Simulation summary

r2SCAN+D3(BJ) run on tetragonal tellurium dibromide (space group P42/mnm, tetragonal), keeping the TeI2 lattice finished: hole eff. mass (directional harmonic avg.) = 1.496 m0
PET-OMat-S (machine-learned potential) run on MgMnO2 (space group R3m) finished: volume = 13.3 Å3/atom
DFT-LDA run on monoclinic GeSi2N4 (space group Cc, monoclinic), biaxially strained by -0.75% in the (001) plane finished: average electron effective mass = 0.78 m0
vdW-DF run on hexagonal VZrS4 (space group P-6m2, hexagonal) finished: maximum local spin moment = 1.144 μB